r2SCAN+D3(BJ) gives a neutral Li interstitial in SrScAgSSe2 (Cmcm) (36-atom cell, from the pure elements) a formation energy of -0.1 eV.
PET-OMat-S (machine-learned potential) gives a neutral Ge vacancy in Y2Zn3Ge (Fmmm) (36-atom cell, from the pure elements) a formation energy of 2.4 eV.
PBEsol predicts that a neutral Zr vacancy in rhombohedral SnZrCl6 (R-3) (32 atoms per supercell, pure elements as reference) has a formation energy of 8.5 eV.
LDA gives a neutral Pt vacancy in MgPtPdAg (Pmmm) (32-atom cell, from the pure elements) (remark: doubtful: it includes the strain energy of another functional's geometry) a formation energy of 1.7 eV.